DFT results

Calculations on a nanosheet of TaSnS4 with DFT (r2SCAN) yield a unit cell dimension a of 3.566 Å, a lattice parameter b of 6.467 Å and a vertical distance between the top and bottom atoms of 2.842 Å. With DFT (r2SCAN), we obtain for TiTaGe2Si2 (F222) a unit cell dimension a of 4.903 Å, a lattice parameter b of 8.510 Å, a cell parameter along the c axis of 8.674 Å, a theoretical density of 7.895 g/cm³, a mean nearest-neighbour distance of 2.572 Å and an average distance d_avg from Ta to the 10 nearest atoms of 2.750 Å.